formula & case & method & remark & log10(R_W(110)/R_Si3N4) for uptake at 250 °C \\
\hline
pristine W(110) compared with an amorphous Si3N4 surface carrying 4.3 NH2 and 4.3 NH groups per nm² & initial uptake of MoCl5 after the inhibitor benzaldehyde (100 Pa; a full layer wherever it stays), precursor gas at 10 Pa & transition-state theory on optB88-vdW//r2SCAN+rVV10 (no better than guessing on published processes) & r2SCAN+rVV10 missed its lab check on sticking probabilities; first steps on ideal surfaces, not a film's selectivity; one patch of a glass that a learned potential made; the slab has a lower form; this approach missed its lab check on selectivity; uptake on Si3N4 may be too high; uptake on W(110) may be too high & -0.2 \\